Calculations on cubic RaLu2O4 (space group Fd-3m) with HSE yield a computed band gap E_g of 3.90 eV.
With HSE, we obtain for monoclinic Hg11Ga4P4Cl16 (space group C2/m) a computed band gap E_g of 2.73 eV.
Calculations on orthorhombic KNaPdF4 (space group Pmmm) with HSE yield a computed band gap E_g of 3.01 eV.
Calculations on RbSnClF2 (space group Cmc21) with HSE yield a computed band gap E_g of 5.04 eV.
Calculations on rhombohedral Si2ClF7 (space group R3m) with r2SCAN+D4 yield a computed band gap E_g of 7.13 eV.
With r²SCAN, we obtain for monoclinic Na2GeRuO6 (space group C2/c) a computed band gap E_g of 0.41 eV.
With HSE, we obtain for orthorhombic magnesium selenate (MgSeO4) (space group Cmcm) a computed band gap E_g of 5.48 eV.
With r²SCAN, we obtain for orthorhombic LuRuO3 (space group Pnma) a computed band gap E_g of 0.31 eV.
With HSE, we obtain for tetragonal actinium oxyfluoride (AcOF) (space group P4/nmm) a computed band gap E_g of 5.46 eV.
Calculations on AlSiSe3 (space group P-31m) with HSE yield a computed band gap E_g of 2.52 eV.
Calculations on orthorhombic Y2Hg (space group Pnma) with r²SCAN yield a computed band gap E_g of 0.00 eV.
Calculations on monoclinic K2Mn3V8O17 (space group C2) with r2SCAN+U yield a computed band gap E_g of 0.25 eV.